monoclinic HfO2 (P21/c), Tc on Hf's site, charge -1, spin 1, about C1 symmetry, nucleus: O with 3 Hf at 2.08 to 2.13 Å, 2.66 Å from the atom with the most spin / HSE / PAW-sphere p spin population of the atom: 0.027 electrons
InN:C (P6₃mc) with [C] = 8.9×10²⁰ cm⁻³ (2.78% of In sites), neutral dopant superlattice, lattice fixed at the undoped r2SCAN value, Cs site, without SOC / TASK on r²SCAN geometries (remark: not checked against measurements) / calculated mean energy of the in-gap impurity band above the valence band maximum: 0.33 eV / calculated offset from the valence band maximum to the bottom of the in-gap dopant band: 0.27 eV / calculated E_top − E_VBM for the impurity band in the gap: 0.36 eV / filling fraction of the dopant-induced band in the gap: 100 % / dopant (C) contribution to the in-gap defect band: 0.0 % / weight on the first coordination shell of C of the impurity band (IB) within the bandgap: 58 %
F⁻ formation from gaseous VF5 by electron-induced ion-pair dissociation, leaving VF4⁺ / CCSD(T)//ωB97X-D3(BJ) (remark: not checked against measurements; some of this molecule's thresholds have a large triples correction) / 0 K thermochemical threshold energy: 9.76 eV
rutile tin dioxide, Os_{Sn} defect, net magnetization 1 μB (q = +3), 0 μB (q = +2) / HSE / mass-weighted displacement ΔQ between charge states +3 and +2: 2.06 amu^½ Å / peak atomic displacement for the +3/+2 charge-state pair: 0.08 angstrom
clean Al(111) surface, band of the C-C stretch of CH bonded to two C and Ru (mixed with the bend of CH bonded to two C and Ru; the higher in wavenumber of 2 such; 2 modes per cell) at the reacting site after the step RuCp2 → Ru(C5H5)* + C5H5*, cell area 1.1 nm² / rev-vdW-DF2 (remark: not checked against measurements; the product may have lower forms) / out-of-plane IR intensity per cell: 0.2 km/mol
Cu (Fm-3m), adsorbed atomic P on the (100) surface, unreconstructed, with the step along [011], on the vicinal (9 -1 1) surface with terraces 11.4 Å wide, one P per 7.6 Å of step / r²SCAN+rVV10 on rescaled PBEsol geometries (remark: this method missed its lab check) / E_terrace − E_step (total energies at the most stable site of each kind, positive if the step is preferred): 0.09 eV / step energy change Δβ per unit length (P moved from terrace to step): -12 meV/Å / log₁₀(θ_step/θ_terrace) for the most favorable step and terrace sites in the dilute Boltzmann limit at 25 °C: 1.5 / log₁₀(θ_step/θ_terrace) for the most favorable step and terrace sites in the dilute Boltzmann limit at 200 °C: 0.9 / log₁₀(θ_step/θ_terrace) for the most favorable step and terrace sites in the dilute Boltzmann limit at 400 °C: 0.7
a bilayer of GaSe-type Ga2SSe (S-Ga-Ga-Se from the bottom) on PtSe2 with its upper layer shifted 1/6 of the cell's long diagonal from AbC CaaC stacking, sites lettered from the bottom, anions in capitals, strained to a common lattice, AbC AbbA is at 1/3 / r²SCAN+rVV10 (remark: not checked against measurements) / energy relative to AbC AbbA stacking: 47.57 meV per unit cell / interlayer spacing d (between the facing atomic planes): 3.560 angstrom / electrostatic potential step Δφ across the slab (vacuum above minus below): 302.8 mV
carbon (Fd-3m, no. 227), B_{C}–O_{C}, lowest formation energy configuration for each q / HSE (remark: the spin is unsure) / relaxation volume at charge -1, Fermi level at the top of the valence band: 5.5 Å3 / relaxation volume in charge state -1 with the Fermi level at the conduction band minimum: 4.7 Å3 / (dE_f/dε_∥)_min over orientations, (001) biaxial strain, tension positive, q = -1, EF = E_VBM: -327 meV/% / largest (most positive) strain derivative of the formation energy among defect orientations, (001) biaxial tension, charge state -1, Fermi level at the valence band maximum: -200 meV/% / minimum ∂E_form/∂ε over orientations, uniaxial tension along [110] with lateral relaxation, charge state -1, Fermi level at Ev: -205 meV/% / maximum strain derivative of the defect formation energy over orientations, uniaxial tension along [110], charge state -1, Fermi level at the VBM: 7 meV/%
rutile titanium dioxide (P4_2/mnm, no. 136), Tc_{Ti} defect, charge +1, spin 1, about C2 symmetry, nucleus: Ti with 6 O at 1.88 to 2.03 Å, 3.01 Å from the atom with the most spin, mean of 2 alike / PBEsol on HSE06 geometries (remark: not checked against measurements) / quadrupole coupling constant eQV_zz/h for titanium-47: -15.3 MHz
non-crystalline Ga-Zn oxide of metal composition Ga:Zn = 5:1, Zn atom (bonded to 4 O at 1.89 to 2.02 Å), defect-free quenched configuration #5 / LAK on r²SCAN geometries (remark: such values missed their lab check; a learned potential made the glass) / QCC C_Q for Zn-67: 18.4 MHz
gaseous AsCl2(OEt), name: dichloro(ethoxy)arsine / binary-encounter-Bethe (BEB) theory on G0W0 levels//ωB97X-D3(BJ) (remark: this method missed its lab check) / peak value of the total electron ionisation cross-section Q_ion: 17.8 Å²
B-N bond hydrolysis of B(NH2)(OH)-NHB(NH2)2 (BN cluster model) in water with H3PO4 assistance, 3 added explicit waters, c(etchant) = 1 mol/L, along the associative path / ωB97M-V/SMD//B3LYP-D4 (remark: this method missed its lab check; probably overstates the barrier, as another protonated group would leave first) / gas-phase electronic energy term in the Gibbs free energy barrier ΔG‡ at 25 °C: 133.1 kJ/mol / continuum solvation contribution to ΔG‡ at 25 °C: -94.0 kJ/mol / vibrational zero-point term in the activation Gibbs energy at T = 25 °C: -3.9 kJ/mol / thermal enthalpy part of the Gibbs energy barrier at 25 °C: -2.1 kJ/mol / −TΔS contribution to ΔG‡ at 25 °C: 2.4 kJ/mol
restructured bare (001) surface of monoclinic ZrO2 following uptake of 11.2 HBr per nm², removal of one surface atom as H2O(g), 1.07 nm² surface cell / HSE06//r²SCAN+rVV10 (remark: not checked against measurements; a rebuilt layer, which a real surface needn't reach; an upper bound) / ΔE_rem (minimum over sites found, any ligands supplied by the surface): 1.12 eV
splitting of surface-bound SiH2I2 into adsorbed SiH2I and one iodine adatom on the silicon-terminated (112) face of tetragonal WSi2 precovered with 12.9 oxygen atoms per square nanometer, surface cell area 1.24 nm² / rev-vdW-DF2 (remark: this method missed its lab check on clean surfaces' barriers; the surface itself rearranges; may include a further rebuilding of the surface; only an estimate, as no saddle converged) / reverse activation barrier from the separately adsorbed products: 1.72 eV / transition-state energy referenced to the vapor-phase reactant: 0.85 eV
gaseous W(CO)3(N2), name: tricarbonyl(dinitrogen)tungsten / CCSD(T)//ωB97X-D3(BJ) (remark: not checked against measurements) / vertical ionization energy: 8.00 eV / adiabatic IP: 7.92 eV / vertical electron affinity: 1.63 eV / adiabatic electron affinity EA_ad: 1.72 eV / vertical electron detachment energy of the anion: 2.13 eV
non-crystalline In-Ga oxide of metal composition In:Ga = 1:2, O atom (bonded to 3 In and 1 Ga at 2.02 to 2.32 Å), defect-free quenched configuration #5 / r²SCAN with semicore states (remark: such values missed their lab check; a learned potential made the glass; the sign means little, as η is near 1) / nuclear quadrupole coupling constant C_Q of ¹⁷O: 2.05 MHz
diamond cubic Si (Fd-3m), Se on Si's site next to Zn on Si's site, charge +1, spin 1/2, about Cs symmetry, nucleus: Se with 3 Si at 2.44 to 2.45 Å and 1 Zn at 2.62 Å, part of the defect, 3.99 Å from the atom with the most spin / PBEsol on HSE06 geometries (remark: probably depends on the cell's size) / N↑ − N↓ in the atom's Voronoi cell: 0.006 electrons
cobalt disilicide (Fm-3m, no. 225), one added atom of boron, occupying a Co site after displacing its Co atom / PBEsol + defect scattering theory (remark: not checked against measurements; less reliable, as a host atom has left its site; probably only metastable against splitting into two defects) / residual resistivity increase per at.% of defects, dilute limit: 17.5 μΩ cm per at.%
clean Ir(111) surface, band of the Si-H stretch of SiH bonded to Cl and two Ir (one mode per cell) at the reacting site before the step SiH2Cl* → SiH2* + Cl* (earlier: SiH2Cl2 dissociates at its bond to Cl), cell area 1.0 nm² / GGA-PBEsol (remark: such values missed their lab check in r2SCAN+rVV10; one H had left the Si atom beforehand, which the equation doesn't show) / ν̃_harm: 2153 1/cm
4H-SiC (P63mc), Re on Si's site, 4H polytype, charge +1, spin 1, on the quasi-cubic site of Si, about C3v symmetry, nucleus: C with 3 Si at 1.90 to 1.91 Å and 1 Re at 1.99 Å, 1.99 Å from the atom with the most spin / r²SCAN on HSE06 geometries / N↑ − N↓ in the atom's Voronoi cell: 0.055 electrons
In on Al's site near the interface of Al2O3 on As-terminated In0.5Ga0.5As(001), 5.1 Å from the upper As-terminated (001) face of In0.5Ga0.5As, interface 1, into amorphous Al2O3, 5 O bonded / HSE (remark: one site in one model; a metastable level; includes a wider rearrangement of the stack; not converged with the cell's size; this method missed its lab check) / energy of the -1/-2 transition level relative to the valence-band edge of In0.5Ga0.5As: 0.36 eV / thermodynamic transition level (-1/-2), energy below the conduction band edge of In0.5Ga0.5As: 0.16 eV / thermodynamic charge-state transition energy (-1/-2) measured from the valence band top of amorphous Al2O3: 4.22 eV / trap depth below the conduction band of amorphous Al2O3, -1/-2 transition: 1.22 eV
single Cl-for-O substitution in a low-density model of amorphous InGaZnO4 at 5.53 g/cm³, O site coordinated by one Ga (1.86 Å), one Zn (1.94 Å) and two In (2.32, 2.40 Å) in the pristine host / HSE06 (relaxed in HSE06) (remark: a learned potential made the glass; not checked against measurements; one site in one model; includes a lasting rearrangement of the glass; a lower form of another sort isn't counted) / Fermi level, counted upwards from the conduction band minimum, at which the ion takes two electrons and parts into a neutral O vacancy and a distant ion (charge +1): 0.06 eV
Al(CH3)3Cl(ads) → Al(CH3)2Cl(ads) + CH3(ads) on NiAl(100) with Al termination / RPBE//rev-vdW-DF2 (remark: this method puts whole depositions too far uphill; a bond is so stretched that an adsorbate may be little more than its pieces) / surface reaction energy ΔE, each adsorbate in its own cell: -1.02 eV
adsorbed SiHI2 on the silicon-terminated (110) surface of Mo3Si already bearing 3.7 N(CH3)2 per square nanometer, surface cell area 1.35 nm² / optB88-vdW//rev-vdW-DF2 (remark: the same calculation in rev-vdW-DF2 missed its lab check on clean surfaces; the layer rearranges into a higher form than its reference, and a lower one may exist; the search may have missed a lower arrangement of the layer) / reaction energy to form it from the gases HI, SiH4 and H2: -2.64 eV